Computed values

[r2SCAN meta-GGA] rhombohedral BaCN2 (barium cyanamide) (R-3m): electron occupation of the 5p subshell per barium atom = 6.0, centre of gravity of the occupied Ba 5p states with respect to the top of the valence band = -11.50 eV, electron occupation of the 2p subshell per carbon atom = 2.0, centre of gravity of the occupied C 2p states with respect to the top of the valence band = -4.34 eV, electron occupation of the 2p subshell per nitrogen atom = 4.2, centre of gravity of the occupied N 2p states with respect to the top of the valence band = -2.63 eV